[r2SCAN] B2 NiAl (No. 221), neutral interstitial H atom, 32-atom cell: density of electronic states g(E) within roughly 0.4 eV on either side of the Fermi level = 0.377 states/eV per atom
[PBE] trigonal Cd1 S2 Zn1 (No. 156), neutral S vacancy (next to 3 Cd and 1 Zn), 36-atom cell, from the pure elements: formation energy = 1.90 eV
[rev-vdW-DF2] α-MoCl3, atomically thin sheet, 2 layers: cleaving energy = 0.23 J m-2
[PBE+D3(BJ)] tetragonal Au1 I1 (No. 138), atomically thin sheet, 3 layers: electron effective mass = 0.65 m0
[optB86b-vdW] orthorhombic C3 Ta2 Zr1 (No. 71) (remark: doubtful: it includes the strain energy of another functional's geometry): E_form = -0.81 eV/atom
[HSE06@PBE] SrZrO3 (Pnma): calculated band gap = 5.71 eV
[optB88-vdW] CdI2-type FeI2, neutral Fe vacancy, 24-atom cell: density of electronic states g(E) within roughly 0.4 eV on either side of the Fermi level = 1.030 states/eV per atom, spin polarization near the Fermi level = -20.97 %, cell spin magnetic moment = 3.166 μ_B, largest local spin magnetic moment μ_spin = 3.515 μ_B
[RPBE] monoclinic Cd3 Hg3 S1 Te5 (No. 8), substitutional Cu on the Hg site (site 1 of 3), 1 in 9 (remark: doubtful: it includes the strain energy of another functional's geometry): substitution energy = 1.15 eV